DFT results

Sigma 17 (530)[001] symmetric tilt CSL boundary in niobium (BCC) by GGA-PBEsol (remark: the same calculation in r2SCAN missed its lab check; may depend on the cell's size) -> grain boundary energy 1.170 J/m²
H⁻ formation from gaseous ReH3 by electron-induced ion-pair dissociation, leaving ReH2⁺ by B2GP-PLYP-D3(BJ)//ωB97X-D3(BJ) (remark: not checked against measurements; a ground state's spin is unsure) -> thermochemical threshold energy at 0 K 9.57 eV
surface reaction CH3C(CH2)N* + O* ⟶ CH3C(CH)N* + OH* on the Ni(111) slab by optB88-vdW//rev-vdW-DF2 (remark: the same calculation in rev-vdW-DF2 missed its lab check) -> activation barrier from the separately adsorbed reactants 1.35 eV
reaction MoCp2* + H* → Mo(Cp)* + CpH* on Mo(110) by harmonic transition-state theory on rev-vdW-DF2 (remark: this method missed its lab check on barriers; the saddle is only one stage's, and another may be higher; DFT didn't follow the whole path) -> log10 of the forward rate constant in s⁻¹ (200 °C, per site at unit coverages) -6.3, log10 of the forward rate constant in s⁻¹ (300 °C, per site at unit coverages) -2.9, log10 of the forward rate constant in s⁻¹ (400 °C, per site at unit coverages) -0.6, log10 of the backward rate constant in s⁻¹ (300 °C, per site at unit coverages) 3.2
isolated neutral Zn–Pd diatomic system, sign convention: + for a positive Pd end, state: lowest found by scalar-relativistic r2SCAN -> dipole moment (2.2 Å apart) 0.32 D
gaseous Rh(PF3)3, name: tris(trifluorophosphine)rhodium by B2GP-PLYP-D3(BJ)//ωB97X-D3(BJ) (remark: not checked against measurements) -> vertical ionization energy 8.46 eV, adiabatic ionization energy 7.41 eV, vertical electron affinity 2.62 eV, adiabatic electron affinity 3.50 eV, anion vertical detachment energy 4.57 eV
aqueous-phase OH⁻ attack cleaving the Ge–N linkage of the Ge(OH)3-NHGe(OH)3 cluster representing an oxidized germanium nitride surface, extra explicit waters: 3, etchant: 1 M, mechanism: associative by ωB97M-V/SMD//B3LYP-D4 (remark: this method missed its lab check; in ωB97M-V/SMD it lies below a neighboring minimum, so is no barrier from that side) -> Gibbs energy of the fourth transition state relative to the separated reactants (Ge-N breaks, 25 °C) -5.3 kJ/mol
a-Si3N4 with an areal density of 4.3 per nm² for NH2 and 4.3 per nm² for NH, reaction N-H* + Hf(MeCp)2Me(OMe) → N-Hf(MeCp)2(OMe)* + CH4 (Hf(MeCp)2Me(OMe) = methoxo(methyl)bis(methylcyclopentadienyl)hafnium) at a full inhibitor layer of acetic acid (bound by AcOH + NH2* → C2H3O2* + NH3; 4.3 per nm²), less one molecule per cell,, 1.16 nm² of surface per supercell by rev-vdW-DF2//r2SCAN+rVV10 (remark: not checked against measurements; a spectator ligand has slipped on or left its metal; its edge-sharing tetrahedra may be unusually reactive; one patch of a glass that a learned potential made; the slab has a lower form) -> transition-state energy (relative to the separated reactants) 1.26 eV, activation barrier (from the adsorbed state) 2.21 eV, shift of the transition-state energy by the inhibitor (inhibited less uninhibited surface, each at its best site) 1.08 eV, reaction energy (from the separated reactants to the adsorbed products) -0.78 eV, reaction energy (from the separated reactants to the separated products) -0.79 eV
a 3-layer stack of MoSi2N4 in AbBcBbA CaAbAaC AcCbCcA stacking, sites lettered from the bottom, anions in capitals by optB86b-vdW (remark: not checked against measurements) -> mean electrostatic potential at layer 2's atoms minus layer 1's (from the bottom) -128.8 mV, mean electrostatic potential at layer 3's atoms minus layer 2's (from the bottom) -3.8 mV
pristine (100) surface of TiN, reaction Ru(dmbd)(CO)3 → Ru(dmbd)(CO)2* + CO* (Ru(dmbd)(CO)3 = tricarbonyl(2,3-dimethylbutadiene)ruthenium) at a full inhibitor layer of butylphosphonic acid (bound by BuPO3H2 → PC4H10O3* + ½ H2; 5.6 per nm²), 1.78 nm² of surface per supercell by r2SCAN+rVV10 (remark: not checked against measurements; a surface atom is drawn up, over an unknown barrier; from a constrained structure, not a true saddle; its electronic state is in doubt) -> transition-state energy (relative to the separated reactants) 10.37 eV, activation barrier (from the adsorbed state) 10.81 eV, shift of the transition-state energy by the inhibitor (inhibited less uninhibited surface, each at its best site) 11.37 eV
α-cristobalite SiO2(101) surface with 4.9 single silanol groups per nm², adsorbed product of the step O-AlMe(OiPr)* + H → O-Al(OiPr)* + CH4 (earlier: AlMe2(OiPr) monomer binds at O-H and loses Me as CH4), adsorbed at an areal density of 0.61/nm² by r2SCAN on r2SCAN+rVV10 geometries (remark: the product may have lower forms) -> shift of the vacuum level by the adsorbate (relative to the adsorbate-free surface) -0.18 eV
YF3(010), ligand transfer F* + SiCl4 → Cl* + SiFCl3, which hands Cl to a top Y atom (originally bonded to 8 F), 1.66 nm² cell by transition-state theory on ωB97M-V//r2SCAN+rVV10 (remark: r2SCAN+rVV10 missed its lab check on barriers) -> log10 of the rate of crossing the barrier in s⁻¹ (from the gas at 1 Torr, per free site, 150 °C) -2.7, log10 of the rate of crossing the barrier in s⁻¹ (from the gas at 1 Torr, per free site, 250 °C) -2.0, log10 of the rate of crossing the barrier in s⁻¹ (from the gas at 1 Torr, per free site, 350 °C) -1.5, log10 of the rate constant of crossing the barrier in s⁻¹ (from the adsorbed state, 150 °C) 2.5, log10 of the rate constant of crossing the barrier in s⁻¹ (from the adsorbed state, 250 °C) 4.3, log10 of the rate constant of crossing the barrier in s⁻¹ (from the adsorbed state, 350 °C) 5.6
amorphous HfO2 film surface with an areal OH density of 6.7/nm², CF3C2H4SH adsorbed, 1.19 nm² slab cell, gas phase at 10 Pa by transition-state theory on r2SCAN+rVV10 (remark: not checked against measurements; one patch of a glass that a learned potential made) -> log10 of the equilibrium fractional coverage by the intact molecule, ignoring reactions (250 °C) -4.0
clean Co(0001), ordered monolayer of the phosphonic acid C11H23O3P (R-PO(OH)2 → RPO3H* + ½ H2, R = undec-10-enyl), surface density 3.81 molecules per nm², 1 in each cell by optB88-vdW on rev-vdW-DF2 geometries (remark: not checked against measurements) -> reaction energy per molecule (from the uncoated surface and the gas, negative if favourable) -2.91 eV
amorphous InGaZnO4, O atom (bonded to 1 In, 1 Ga and 2 Zn; 3.01 Å from the defect) at an O vacancy (charge 0; the missing O was bonded to 1 In and 2 Ga; nearest metals Ga at 1.6 Å, Ga at 1.8 Å, In at 2.3 Å, Zn at 2.9 Å and Zn at 3.0 Å) by r²SCAN (remark: such values missed their lab check; a learned potential made the glass) -> quadrupole coupling C_Q of ¹⁷O -1.41 MHz, field-gradient asymmetry η 0.64
clean Cu(111), (cyclopentadienyl)tris(dimethylamido)hafnium adsorbed on a full inhibitor layer of methanethiol (bound by MeSH → CH3S* + ½ H2; 6.1 per nm²), 1.48 nm² of surface per supercell by rev-vdW-DF2//r2SCAN+rVV10 (remark: not checked against measurements) -> molecular adsorption energy (negative if bound) -0.63 eV
reaction CH3CF2(g) + e⁻ → CF2⁺(g) + CH3(g) + 2e⁻, parent molecule: 1,1-difluoroethyl radical by B2GP-PLYP-D3(BJ)//ωB97X-D3(BJ) (remark: not checked against measurements) -> thermochemical threshold energy at 0 K 13.84 eV
C-substituted anatase TiO2 (1 C on Ti sites per 8 formula units), P1 crystal, free of mechanical stress by HSE06 on r2SCAN+rVV10 geometries (remark: not checked against measurements) -> computed band gap 3.6 eV
isolated Ne atom on a free-standing pristine graphene sheet by r2SCAN+rVV10 (remark: r2SCAN+rVV10 missed its lab check on the few such cases measured; bonds of the sheet break open) -> energy relative to the free gas (at the transition state for passing through) 15.58 eV, barrier to pass through the sheet from its physisorption well 15.64 eV
H2O on an isolated monolayer of WS2, intact molecule, surface coverage 0.72 nm^-2 by HSE06-D3//r2SCAN+rVV10 (remark: not checked against measurements) -> adsorption energy (negative if bound) -0.17 eV
w-ZnO, (0001)-oriented film, ε = -2% (biaxial), monodomain by r2SCAN+rVV10 (remark: not checked against measurements) -> piezoelectric constant e33 1.10 C/m², piezoelectric constant e31 -0.81 C/m², piezoelectric constant e15 -0.62 C/m², piezoelectric constant e31,f of a clamped film -1.34 C/m²
amorphous In-Ga-Zn-O (In:Ga:Zn = 4:1:1), In atom (neighbours O at 2.06, 2.08, 2.12, 2.27 and 2.50 Å; nearest metal In at 3.19 Å; 2.26 Å from the defect) at an O vacancy (charge +1; the missing O was bonded to 3 In and 1 Zn; nearest metals In at 2.0 Å, In at 2.3 Å, Zn at 2.4 Å, In at 2.4 Å and Zn at 3.2 Å) by HSE06 on r2SCAN geometries (remark: not checked against measurements; a learned potential made the glass; it may ionize in a larger cell; this method's Ga and In couplings were 30 to 70% too small in two measured radicals; the isotropic part lacks core polarization; this form is never the stable one in HSE06) -> isotropic ¹¹⁵In hyperfine coupling 402 MHz, principal ¹¹⁵In hyperfine value (smallest in size) 390 MHz, principal ¹¹⁵In hyperfine value (middle in size) 392 MHz, principal ¹¹⁵In hyperfine value (largest in size) 423 MHz
4H-SiC, Ag_Si defect, at a hexagonal (h) Si lattice site, total spin moment 3 μB in the 0 charge state and 2 μB in the -1 charge state by HSE (remark: the spin is unsure; such energies were too low in their lab check) -> vertical emission energy if radiative (electron capture at charge 0) 1.40 eV, vertical photoionization energy (electron release from charge -1) 1.93 eV, vertical emission energy if radiative (hole capture at charge -1) 1.21 eV, vertical photoionization energy (hole release from charge 0) 1.74 eV
amorphous In-Zn oxide (In:Zn = 1:1), O atom (bonded to 1 In and 2 Zn; 3.95 Å from the defect) at interstitial H (charge -1; as a hydroxyl; nearest metals Zn at 2.7 Å, In at 2.7 Å, In at 2.8 Å, Zn at 2.8 Å and In at 3.0 Å) by LAK on r2SCAN geometries (remark: such values missed their lab check; a learned potential made the glass; it may ionize in a larger cell; metals trap two of the electrons, and in HSE06 such forms are almost never as stable as charge +1; includes a lasting rearrangement of the glass) -> quadrupole coupling C_Q of ¹⁷O 3.11 MHz
clean Ru(0001), C atom (bonded to 3 H and Si; one of 3 alike) of intact adsorbed SiMe3Cl, adsorbed at an areal density of 0.99/nm² by RPBE ΔSCF on r2SCAN+rVV10 geometries (remark: its lab check passed, but had no case like this; at best metastable, as a reacted form is lower) -> core-level C 1s binding energy (from the Fermi level, calibrated to one measured line) 284.25 eV
α-GeTe (R3m), Ru on Ge's site, in the growth that favours it most, with chemical potentials relative to the elements of -1.07 eV for Ru and 0 eV for Ge by r2SCAN+rVV10 with HSE06 band edges (remark: the defect may not keep this charge in a larger cell; not checked against measurements) -> formation energy with Fermi level at valence band top (charge +3) 2.92 eV, formation energy with Fermi level at valence band top (charge +2) 2.44 eV, formation energy with Fermi level at valence band top (charge +1) 2.15 eV
gas-phase reaction MoCl5(OiPr) → MoCl5 + OiPr by ωB97M-V//PBE0-D3(BJ) (remark: not checked against measurements; unsure, as CCSD(T) disagrees) -> bond dissociation enthalpy at 298 K 170.5 kJ/mol, Gibbs energy of reaction at 298 K and 1 bar 115 kJ/mol, Gibbs energy of reaction at 500 K and 1 bar 76 kJ/mol, Gibbs energy of reaction at 700 K and 1 bar 36 kJ/mol
the hcp Ru(0001) / 3.1 O atoms per nm² / CsCl-type RuAl(110) junction, listed from the bottom up, matched at 15:8 surface cells, strained by up to 2%, close-packed rows parallel by r2SCAN + Landauer transport (remark: this method missed its lab check on sharp joins of pure metals; an idealized interface; it has moments that may be an artifact) -> specific resistance 1.35 fΩ m², mean electron reflection probability (incident from the lower Ru) 70.3 %, mean electron reflection probability (incident from the upper RuAl) 63.5 %, Landauer conductance per area 0.4941 ×10¹⁵ S/m²
wurtzite GaN with Zn on 8.33% of the cation sites and O on 8.33% of the anion sites, zero stress, one Ga44Zn4N44O4 special quasirandom structure (SQS) by r2SCAN+rVV10 -> volume per cation site 22.71 Å³, c/a ratio 1.628, mean internal parameter u 0.3767
a 5-atom Cu cluster on bare RuAl(110), unreacted with the surface by r2SCAN+rVV10 (remark: this method missed its lab check; the program warned about an electronic state; the slab's magnetism may be an artefact) -> energy of the heaped or upright form less the flat-lying form 0.68 eV
isolated neutral Ru–W diatomic system, for the lowest-energy unrestricted determinant found by scalar-relativistic r2SCAN -> net number of unpaired spins (0.35 Å apart) 2, net number of unpaired spins (0.45 Å apart) 4, net number of unpaired spins (0.5 Å apart) 4, net number of unpaired spins (0.6 Å apart) 4, net number of unpaired spins (0.7 Å apart) 4, net number of unpaired spins (1 Å apart) 2
La2Ni2I (P-6m2, hexagonal), at the r2SCAN equilibrium geometry by r2SCAN + spin-orbit coupling (remark: without dispersion, so weakly bound layers or chains may lie too far apart) -> mean Fermi velocity 2.59 ×10⁵ m/s